When SrGeMoO5 in #15 is calculated with r²SCAN+U, the average on-site IFC (Sr) is 114 N/m, the average on-site IFC (Ge) is 559 N/m, the average on-site IFC (Mo) is 437 N/m and the average on-site IFC (O) is 221 N/m.
When Ca2MgBi2 in #36 is calculated with r²SCAN+rVV10, the average on-site IFC (Ca) is 55 N/m, the average on-site IFC (Mg) is 71 N/m and the average on-site IFC (Bi) is 80 N/m.
When double perovskite strontium yttrium niobate is calculated with r2SCAN, the average on-site IFC (Sr) is 107 N/m, the average on-site IFC (Y) is 258 N/m, the average on-site IFC (Nb) is 434 N/m and the average on-site IFC (O) is 167 N/m.
When La2CuS4 in #14 is calculated with r2SCAN, the average on-site IFC (La) is 111 N/m, the average on-site IFC (Cu) is 90 N/m and the average on-site IFC (S) is 112 N/m.